Computed values

harmonic transition-state theory on RPBE//rev-vdW-DF2 gives the reaction Si2H6* → 2 SiH3* on Ir(111) precovered with 2.5 Me-amd per nm² (1.61 nm² cell, Me-amd: N,N'-dimethylacetamidinate) (remark: it may split as it lands; the path may rise further; only an estimate, as no saddle converged; the reactant is unbound in this method, so this means little) a log10 k_fwd (s⁻¹) at 200 °C of -2.4, a log10 k_fwd (s⁻¹) at 300 °C of -0.1 and a log10 k_fwd (s⁻¹) at 400 °C of 1.5. harmonic transition-state theory on optB88-vdW//rev-vdW-DF2 predicts that the reaction Rh(cod)(Cp)* → Rh(cod)* + (Cp)* on Rh(211) precovered with 7.3 CO per nm² (1.78 nm² cell, cod: 1,5-cyclooctadiene) (remark: the same calculation in rev-vdW-DF2 missed its lab check on clean surfaces' barriers; an adsorbate's ring lies on the surface, and has nearly left its metal; may be too fast, as any rise to the separated fragments isn't counted) has a log10 k_fwd (s⁻¹) at 200 °C of 9.8, a log10 k_fwd (s⁻¹) at 300 °C of 10.3 and a log10 k_fwd (s⁻¹) at 400 °C of 10.6. harmonic transition-state theory on RPBE//rev-vdW-DF2 gives decomposition of adsorbed Hf(HBr)(NH)Br to adsorbed Hf(NH)Br and adsorbed HBr on Hf/N-terminated HfN(100) (remark: freeing the products takes more than this barrier; a reactant or product has no intact minimum; further bonds break past the saddle) a log10 k_fwd (s⁻¹) at 200 °C of 11.7, a log10 k_fwd (s⁻¹) at 300 °C of 11.8 and a log10 k_fwd (s⁻¹) at 400 °C of 11.9. harmonic transition-state theory on RPBE//rev-vdW-DF2 predicts that the reaction Ru(C2H5)Cp(CO)2* + H* → RuCp(CO)2* + C2H6* on Ru(10-11) (remark: the barrier may be far too high, as the path may not begin at the reactant's lowest pose) has a log10 of the forward rate coefficient in s⁻¹ per surface site at 200 °C, for unit coverages of the reactants of -2.6, a log10 of the forward rate coefficient in s⁻¹ per surface site at 300 °C, for unit coverages of the reactants of 0.3, a log10 of the forward rate coefficient in s⁻¹ per surface site at 400 °C, for unit coverages of the reactants of 2.3 and a log₁₀(k_−1/s⁻¹), reverse step, per site with θ = 1 for each reacting adsorbate, T = 300 °C of -12.8.